{"compound": "α-cristobalite SiO2(101) with 4.9 single silanols per nm²", "system": "reaction O-Si(NCO)3* + H2O → O-Si(NCO)2(OH)* + HNCO (co-reactant's ligand exchange; following O-H* + Si(NCO)4 → O-Si(NCO)3* + HNCO; the grafted Si is bonded to one O of the surface), 1.63 nm² cell", "method": "transition-state theory on rev-vdW-DF2//r2SCAN+rVV10", "remark": "r2SCAN+rVV10 missed its lab check on barriers", "common logarithm of the rate coefficient in s⁻¹ for reaction from the adsorbed state at T = 300 °C": 3.7, "common logarithm of the rate coefficient in s⁻¹ for reaction from the adsorbed state at T = 400 °C": 4.7}